{"compound": "amorphous InGaZnO4 (a-InGaZnO4)", "system": "O atom (bonded to 1 In, 1 Ga and 1 Zn; to 2 In, 1 Ga and 1 Zn without the defect; 2.68 Å from the defect) at interstitial H (charge -1; as a hydroxyl; nearest metals In at 2.5 Å, Ga at 2.6 Å, Ga at 2.7 Å, In at 2.8 Å and Ga at 2.9 Å)", "method": "r2SCAN", "remark": "not checked against measurements; a learned potential made the glass; metals trap two of the electrons, and in HSE06 such forms are almost never as stable as charge +1; without the cell's charged background, about 0.2 eV higher per unit of positive charge; with the core hole its sign may differ", "initial-state ΔBE(O 1s) vs. the O mean in the defect-free film [eV]": -0.10, "initial-state O 1s core-level shift (CLS) from the same atom's binding energy in the pristine structure [eV]": -0.13}